{"compound": "tetragonal Ta₂VPd₉ intermetallic", "space_group": "P4/mmm, #123", "system": "neutral N interstitial, 24-atom supercell, referenced to the pure elements", "method": "r2SCAN", "remark": "not the ground state; doubtful", "ΔEf [eV]": 0.6}
{"compound": "orthorhombic GaAlS₃ (gallium aluminum sulfide)", "space_group": "Pnma, #62", "system": "neutral Al on the Ga site, cell size N_atoms = 40", "method": "r2SCAN", "computed largest spacing between adjacent energy levels near the Fermi level [eV]": 3.231, "computed ε(lowest unoccupied) − ε(highest occupied) [eV]": 3.231}
{"compound": "orthorhombic Ag₂GeS₂Se", "space_group": "Cmc2₁, #36", "system": "(100)-oriented surface, slab thickness = 5.9 Å", "method": "r2SCAN", "EA [eV]": 4.0}
{"compound": "cubic YPd₂Sn intermetallic", "space_group": "Fm3̄m, #225", "method": "r2SCAN+SOC", "formation energy per atom [eV/atom]": -0.9}
{"compound": "W3Te4", "space_group": "R-3", "system": "(10-11) surface, 14.1 Å film", "method": "r2SCAN", "computed E_gap [eV]": 0.0}
{"compound": "trigonal LaAu₂ZnGa₂ intermetallic", "space_group": "P3̄m1, #164", "system": "(112̄0)-oriented surface, slab thickness = 8.7 Å", "method": "r2SCAN+SOC", "DOS within ~0.2 eV of EF [states/eV per atom]": 0.576}
{"compound": "tetragonal RbLiCdS₂ (rubidium lithium cadmium sulfide)", "space_group": "I4̄m2, #119", "system": "Pd at the Li position, substitution level 1/5", "method": "HSE12", "remark": "doubtful", "computed largest spacing between adjacent energy levels near the Fermi level [eV]": 1.681}
{"compound": "rhombohedral Pd₄GaAl₃ intermetallic", "space_group": "R3, #146", "system": "neutral Pd on the Ga site, cell size N_atoms = 32", "method": "r2SCAN+SOC", "DOS within ~0.4 eV of EF [states/eV per atom]": 0.344}
{"compound": "monoclinic InGa₃As₄ (indium gallium arsenide)", "space_group": "Pm, #6", "system": "Te at the As position (site 3 of 4), substitution level 1/16", "method": "r2SCAN+D3(BJ)", "computed largest spacing between adjacent energy levels near the Fermi level [eV]": 0.456, "computed ε(lowest unoccupied) − ε(highest occupied) [eV]": 0.000, "experiment": "In0.25Ga0.75As (alloy, F-43m): band gap = 1.18 eV (film, strained on GaAs, optical measurement)"}
{"compound": "rhombohedral TaNi₃ intermetallic", "space_group": "R3̄m, #166", "system": "(0001)-oriented surface, slab thickness = 19.2 Å", "method": "PBEsol", "WF [eV]": 5.1}
{"compound": "monoclinic SnSi₂Ge₃", "space_group": "C2/m, #12", "method": "PBEsol", "remark": "without LO-TO splitting", "highest optical phonon frequency at Γ [cm^-1]": 443}
{"compound": "hexagonal CaCo₆As₄ (calcium cobalt arsenide)", "space_group": "P6̄m2, #187", "method": "r2SCAN", "DOS within ~0.4 eV of EF [states/eV per atom]": 0.666}
{"compound": "orthorhombic CuAsSe₂", "space_group": "Pna2₁, #33", "method": "r2SCAN+D3(BJ)", "volume [A^3/atom]": 23}
{"compound": "LaPd2Ga", "space_group": "P63/mmc", "system": "(10-10) surface, 11.4 Å film", "method": "r2SCAN", "WF [eV]": 3.3}
{"compound": "tetragonal NiNbO₄ (nickel niobium oxide)", "space_group": "I4₁md, #109", "method": "PBEsol", "bulk modulus [GPa]": 196}
{"compound": "orthorhombic WMoS₂Se₂", "space_group": "Pmm2, #25", "system": "F at the S position (next to 1 Mo and 2 W), substitution level 1/8", "method": "r2SCAN+rVV10", "unit-cell edge length a [angstrom]": 3.223, "lattice constant b [angstrom]": 12.74, "length of lattice vector c [angstrom]": 5.613, "⟨d⟩ from the doped site to its 3 NNs [angstrom]": 2.354, "per-atom volume change ΔV/V0 [%]": -0.674}